anation of [In(H2O)6]³⁺ by C2F3O2⁻ in aqueous medium to yield [In(C2F3O2)(H2O)5]²⁺ and H2O, ligand, in any protonation state: trifluoroacetate
functional: ωB97M-V/C-PCM//B3LYP-D4 with no outer waters
remark: the same calculation in ωB97M-V/SMD missed its lab check
base-10 logarithm of the binding constant K at 25 °C: 11.2

formation of [Co(H3SiO4)2(H2O)4] from [Co(H3SiO4)(H2O)5]⁺ and H3SiO4⁻ in aqueous solution with loss of H2O, ligand, in any protonation state: silicate
functional: ωB97M-V/SMD//B3LYP-D4 with 12 explicit outer waters
remark: this method missed its lab check; the method's mean absolute error on like measurements is 1.8 log units
base-10 logarithm of the binding constant K at 25 °C: 5.2
ΔG° of reaction at 25 °C: -29.9 kJ mol⁻¹

formation of [RhCl5(H2O)]²⁻ from [RhCl4(H2O)2]⁻ and Cl⁻ with loss of H2O in aqueous solution
functional: ωB97M-V/C-PCM//B3LYP-D4 with no outer waters
remark: the same calculation in ωB97M-V/SMD missed its lab check
base-10 logarithm of the binding constant K at 25 °C: 2.5

ligand substitution reaction [Bi(NH3)(H2O)7]³⁺ + NH3 → [Bi(NH3)2(H2O)6]³⁺ + H2O in water
functional: ωB97M-V/SMD//B3LYP-D4 with no outer waters
remark: this method missed its lab check; the method's mean absolute error on like measurements is 8.1 log units
base-10 logarithm of the binding constant K at 25 °C: 4.7
ΔG° of reaction at 25 °C: -26.6 kJ mol⁻¹

complexation equilibrium [Cu(H2O)6]²⁺ + C3H6NO2⁻ ⇌ [Cu(C3H6NO2)(H2O)4]⁺ + 2 H2O in water, ligand, in any protonation state: β-alaninate
functional: r2SCAN-D4/SMD//B3LYP-D4 with 12 explicit outer waters
remark: the same calculation in ωB97M-V/SMD missed its lab check; the method's mean absolute error on like measurements is 1.9 log units
base-10 logarithm of the binding constant K at 25 °C: 11.5

[Cu(H2O)6]²⁺(aq) + CH5N(aq) ⇌ [Cu(CH5N)(H2O)5]²⁺(aq) + H2O, ligand, in any protonation state: methylamine
functional: r2SCAN-D4/SMD//B3LYP-D4 with 12 explicit outer waters
remark: the same calculation in ωB97M-V/SMD missed its lab check; the method's mean absolute error on like measurements is 1.9 log units
base-10 logarithm of the binding constant K at 25 °C: 7.9

the aqueous equilibrium [Au(H2O)4]³⁺ + C2H8N2 ⇌ [Au(C2H8N2)(H2O)2]³⁺ + 2 H2O, ligand, in any protonation state: ethylenediamine
functional: PBE0-D3(BJ)/SMD//B3LYP-D4 with no outer waters
remark: the same calculation in ωB97M-V/SMD missed its lab check; the method's mean absolute error on like measurements is 8.8 log units
base-10 logarithm of the binding constant K at 25 °C: 50.0

ligand substitution [Co(H2O)6]³⁺ + C2H4NO2⁻ → [Co(C2H4NO2)(H2O)4]²⁺ + 2 H2O in water, ligand, in any protonation state: glycinate
functional: r2SCAN-D4/SMD//B3LYP-D4 with 12 explicit outer waters
remark: the same calculation in ωB97M-V/SMD missed its lab check; the method's mean absolute error on like measurements is 1.9 log units
base-10 logarithm of the binding constant K at 25 °C: 19.2

the aqueous equilibrium [Fe(H2O)6]³⁺ + C4H5NO4²⁻ ⇌ [Fe(C4H5NO4)(H2O)3]⁺ + 3 H2O, ligand, in any protonation state: L-aspartate
functional: ωB97M-V/SMD//B3LYP-D4 with no outer waters
remark: this method missed its lab check; the method's mean absolute error on like measurements is 8.1 log units
base-10 logarithm of the binding constant K at 25 °C: 34.9
ΔG° of reaction at 25 °C: -199.4 kJ mol⁻¹

aqueous binding of C3H2O4²⁻ to [Ca(H2O)9]²⁺ yielding [Ca(C3H2O4)(H2O)7] + 2 H2O, ligand, in any protonation state: malonate
functional: LC-ωPBE-D3(BJ)/SMD//B3LYP-D4 with no outer waters
remark: the same calculation in ωB97M-V/SMD missed its lab check; the method's mean absolute error on like measurements is 8.8 log units
base-10 logarithm of the binding constant K at 25 °C: 10.6

complexation equilibrium [Pb(H2O)6]²⁺ + C6H4N3⁻ ⇌ [Pb(C6H4N3)(H2O)4]⁺ + 2 H2O in water, ligand, in any protonation state: benzotriazole
functional: r2SCAN-D4/SMD//B3LYP-D4 with 12 explicit outer waters
remark: the same calculation in ωB97M-V/SMD missed its lab check; the method's mean absolute error on like measurements is 1.9 log units; a structure keeps a stray imaginary mode
base-10 logarithm of the binding constant K at 25 °C: 3.0

the aqueous equilibrium [Al(H2O)6]³⁺ + NO3⁻ ⇌ [Al(NO3)(H2O)5]²⁺ + H2O, ligand, in any protonation state: nitrate
functional: ωB97M-V/C-PCM//B3LYP-D4 with no outer waters
remark: the same calculation in ωB97M-V/SMD missed its lab check
base-10 logarithm of the binding constant K at 25 °C: 6.8

the aqueous equilibrium [Cu(H2O)4]⁺ + C3H6NO3⁻ ⇌ [Cu(C3H6NO3)(H2O)2] + 2 H2O, ligand, in any protonation state: L-serinate
functional: DLPNO-CCSD(T)/CBS//B3LYP-D4 plus ωB97M-V/SMD solvation with no outer waters
remark: the same calculation in ωB97M-V/SMD missed its lab check; the method's mean absolute error on like measurements is 9.5 log units; a structure keeps a stray imaginary mode
base-10 logarithm of the binding constant K at 25 °C: 11.1

complexation reaction [GaF3(H2O)3] + F⁻ ⇌ [GaF4(H2O)2]⁻ + H2O in aqueous solution
functional: ωB97M-V/SMD//B3LYP-D4 with 12 explicit outer waters plus a DLPNO-CCSD(T) correction found without them
remark: the same calculation in ωB97M-V/SMD missed its lab check; the method's mean absolute error on like measurements is 2.3 log units
base-10 logarithm of the binding constant K at 25 °C: 3.1

complexation equilibrium [Hg(H2O)6]²⁺ + SO4²⁻ ⇌ [Hg(SO4)(H2O)5] + H2O in water, ligand, in any protonation state: sulfate
functional: ωB97M-V/C-PCM//B3LYP-D4 with no outer waters
remark: the same calculation in ωB97M-V/SMD missed its lab check
base-10 logarithm of the binding constant K at 25 °C: 17.0

[Al(H2O)6]^3+ + CO3^2- = [Al(HCO3)(OH)(H2O)4]^+ + H2O (aqueous), ligand, in any protonation state: carbonate
functional: PBE0-D3(BJ)/SMD//B3LYP-D4 with 12 explicit outer waters
remark: the same calculation in ωB97M-V/SMD missed its lab check; the method's mean absolute error on like measurements is 2.2 log units
base-10 logarithm of the binding constant K at 25 °C: 10.0

formation of [Au(C2H3O2)(H2O)] from [Au(H2O)2]⁺ and C2H3O2⁻ in aqueous solution with loss of H2O, ligand, in any protonation state: acetate
functional: ωB97M-V/SMD//B3LYP-D4 with 12 explicit outer waters plus a DLPNO-CCSD(T) correction found without them
remark: the same calculation in ωB97M-V/SMD missed its lab check; the method's mean absolute error on like measurements is 2.3 log units
base-10 logarithm of the binding constant K at 25 °C: 6.6

Cu(NO3)(H2O)3(aq) + NO3⁻ = Cu(NO3)2(H2O)2⁻ + H2O, ligand, in any protonation state: nitrate
functional: ωB97M-V/SMD//B3LYP-D4 with 12 explicit outer waters plus a DLPNO-CCSD(T) correction found without them
remark: the same calculation in ωB97M-V/SMD missed its lab check; the method's mean absolute error on like measurements is 2.3 log units
base-10 logarithm of the binding constant K at 25 °C: 0.3

anation of [Cr(H2O)6]³⁺ by H2PO4⁻ in aqueous medium to yield [Cr(H2PO4)(H2O)5]²⁺ and H2O, ligand, in any protonation state: phosphate
functional: r2SCAN-D4/SMD//B3LYP-D4 with 12 explicit outer waters
remark: the same calculation in ωB97M-V/SMD missed its lab check; the method's mean absolute error on like measurements is 1.9 log units
base-10 logarithm of the binding constant K at 25 °C: 1.2

complexation equilibrium [Ni(H2O)6]²⁺ + C6H12NO4⁻ ⇌ [Ni(C6H12NO4)(H2O)2]⁺ + 4 H2O in water, ligand, in any protonation state: bicinate
functional: PBE0-D3(BJ)/SMD//B3LYP-D4 with no outer waters
remark: the same calculation in ωB97M-V/SMD missed its lab check; the method's mean absolute error on like measurements is 8.8 log units
base-10 logarithm of the binding constant K at 25 °C: 18.2

the aqueous equilibrium [Ru(H2O)6]²⁺ + NH2OH ⇌ [Ru(NH2OH)(H2O)5]²⁺ + H2O, ligand, in any protonation state: hydroxylamine
functional: PBE0-D3(BJ)/SMD//B3LYP-D4 with 12 explicit outer waters
remark: the same calculation in ωB97M-V/SMD missed its lab check; the method's mean absolute error on like measurements is 2.2 log units; a structure keeps a stray imaginary mode
base-10 logarithm of the binding constant K at 25 °C: 10.9

reaction [Ni(H2O)6]²⁺ + C2H7NO ⇌ [Ni(C2H7NO)(H2O)4]²⁺ + 2 H2O in aqueous solution, ligand, in any protonation state: ethanolamine
functional: r2SCAN-D4/SMD//B3LYP-D4 with no outer waters
remark: the same calculation in ωB97M-V/SMD missed its lab check; the method's mean absolute error on like measurements is 8.8 log units
base-10 logarithm of the binding constant K at 25 °C: 8.5

aqueous equilibrium [VOF4]²⁻ + F⁻ ⇌ [VOF5]³⁻
functional: LC-ωPBE-D3(BJ)/SMD//B3LYP-D4 with no outer waters
remark: the same calculation in ωB97M-V/SMD missed its lab check; the method's mean absolute error on like measurements is 8.8 log units
base-10 logarithm of the binding constant K at 25 °C: -2.8

ligand substitution [Ru(H2O)6]³⁺ + C3H6NO2⁻ → [Ru(C3H6NO2)(H2O)4]²⁺ + 2 H2O in water, ligand, in any protonation state: β-alaninate
functional: PBE0-D3(BJ)/SMD//B3LYP-D4 with no outer waters
remark: the same calculation in ωB97M-V/SMD missed its lab check; the method's mean absolute error on like measurements is 8.8 log units
base-10 logarithm of the binding constant K at 25 °C: 31.2

the aqueous equilibrium [In(H2O)6]³⁺ + C6H12NO4⁻ ⇌ [In(C6H12NO4)(H2O)3]²⁺ + 3 H2O, ligand, in any protonation state: bicinate
functional: ωB97M-V/C-PCM//B3LYP-D4 with no outer waters
remark: the same calculation in ωB97M-V/SMD missed its lab check
base-10 logarithm of the binding constant K at 25 °C: 29.9

[Ga(H2O)6]^3+ + C7H3NO4^2- = [Ga(C7H3NO4)(H2O)3]^+ + 3 H2O (aqueous), ligand, in any protonation state: dipicolinate
functional: ωB97M-V/SMD//B3LYP-D4 with no outer waters
remark: this method missed its lab check; the method's mean absolute error on like measurements is 8.1 log units
base-10 logarithm of the binding constant K at 25 °C: 29.9
ΔG° of reaction at 25 °C: -170.5 kJ mol⁻¹

aqueous binding of C6H4O2²⁻ to [Mg(H2O)6]²⁺ yielding [Mg(C6H4O2)(H2O)4] + 2 H2O, ligand, in any protonation state: catecholate
functional: PBE0-D3(BJ)/SMD//B3LYP-D4 with 12 explicit outer waters
remark: the same calculation in ωB97M-V/SMD missed its lab check; the method's mean absolute error on like measurements is 2.2 log units
base-10 logarithm of the binding constant K at 25 °C: 11.1

reaction [Cu(H2O)4]⁺ + CO3²⁻ ⇌ [Cu(CO3)(H2O)]⁻ + 3 H2O in aqueous solution, ligand, in any protonation state: carbonate
functional: PBE0-D3(BJ)/SMD//B3LYP-D4 with 12 explicit outer waters
remark: the same calculation in ωB97M-V/SMD missed its lab check; the method's mean absolute error on like measurements is 2.2 log units
base-10 logarithm of the binding constant K at 25 °C: 6.5

ligand substitution [Sc(H2O)7]³⁺ + H3SiO4⁻ → [Sc(H3SiO4)(H2O)5]²⁺ + 2 H2O in water, ligand, in any protonation state: silicate
functional: PBE0-D3(BJ)/SMD//B3LYP-D4 with no outer waters
remark: the same calculation in ωB97M-V/SMD missed its lab check; the method's mean absolute error on like measurements is 8.8 log units
base-10 logarithm of the binding constant K at 25 °C: 21.5

ligand substitution reaction [Cr(H2O)6]³⁺ + C3H4N2 → [Cr(C3H4N2)(H2O)5]³⁺ + H2O in water, ligand, in any protonation state: pyrazole
functional: LC-ωPBE-D3(BJ)/SMD//B3LYP-D4 with no outer waters
remark: the same calculation in ωB97M-V/SMD missed its lab check; the method's mean absolute error on like measurements is 8.8 log units
base-10 logarithm of the binding constant K at 25 °C: 5.4

ligand substitution reaction [Bi(H2O)8]³⁺ + C2H3N3 → [Bi(C2H3N3)(H2O)7]³⁺ + H2O in water, ligand, in any protonation state: 1,2,4-triazole
functional: PBE0-D3(BJ)/SMD//B3LYP-D4 with 12 explicit outer waters
remark: the same calculation in ωB97M-V/SMD missed its lab check; the method's mean absolute error on like measurements is 2.2 log units
base-10 logarithm of the binding constant K at 25 °C: 0.8

complexation equilibrium Au(NH3)(H2O)⁺ + NH3 = Au(NH3)2⁺ + H2O in aqueous medium
functional: PBE0-D3(BJ)/SMD//B3LYP-D4 with 12 explicit outer waters
remark: the same calculation in ωB97M-V/SMD missed its lab check; the method's mean absolute error on like measurements is 2.2 log units
base-10 logarithm of the binding constant K at 25 °C: 11.8